{"compound": "free-standing (100) slab of tetragonal (P42/nmc) HfO₂ with 8 cation layers", "system": "indexed on a 3.6 × 3.6 × 5.2 Å cell, with 3 NH3 taken up on each face per 37 Å² cell", "method": "r²SCAN+rVV10", "remark": "not checked against measurements; some molecules are loosely bound and turn easily; sensitive to the arrangement of H", "bond length averaged over cation layer 7 counting inward from the surface with the higher vacuum level E_vac [Å]": 2.153, "bond length averaged over cation layer 8 counting inward from the surface with the higher vacuum level E_vac [Å]": 2.120}
{"compound": "isolated MgO(210) slab of 16 cation planes built from the B1 (Fm-3m) phase", "system": "bare", "method": "r²SCAN+rVV10", "remark": "not checked against measurements", "⟨d_bond⟩ in cation layer 7 from the surface (both faces averaged) [Å]": 2.095, "⟨d_bond⟩ in cation layer 8 from the surface (both faces averaged) [Å]": 2.093}
{"compound": "isolated slab with 8 metal-atom layers built from bulk ferroelectric Pca21 ZrO₂ in the (011) orientation", "system": "polar axis c, with 4 H2O taken up on each face per 38 Å² cell", "method": "r²SCAN+rVV10", "remark": "not checked against measurements", "avg. bond length (cation layer no. 7 from the +P surface) [Å]": 2.137, "avg. bond length (cation layer no. 8 from the +P surface) [Å]": 2.133}
{"compound": "isolated slab with 8 metal-atom layers built from bulk ferroelectric Pca21 Hf₀.₅Zr₀.₅O₂ in the (001) orientation", "system": "polar axis c, Hf and Zr in alternate planes, with 2 H2O taken up on each face and 1 × (H⁺ taken off on the positive face and H⁺ added on the negative face) per 26 Å² cell", "method": "r²SCAN+rVV10", "remark": "not checked against measurements", "avg. bond length (cation layer no. 7 from the +P surface) [Å]": 2.139, "avg. bond length (cation layer no. 8 from the +P surface) [Å]": 2.138}
{"compound": "isolated slab of 16 cation layers cleaved from bulk rutile TiO₂ (P42/mnm) along the (001) plane", "system": "bare", "method": "r²SCAN+rVV10", "remark": "not checked against measurements", "⟨d_bond⟩ in cation layer 7 from the surface (both faces averaged) [Å]": 1.946, "⟨d_bond⟩ in cation layer 8 from the surface (both faces averaged) [Å]": 1.948}